alpha-Sn [Fd-3m]; SCAN; average DOS within approximately ±0.2 eV of the Fermi level: 0.080 states/eV per atom
tetragonal TiMo [I4/mmm], in the TiNb lattice; LDA; average DOS within approximately ±0.2 eV of the Fermi level: 1.499 states/eV per atom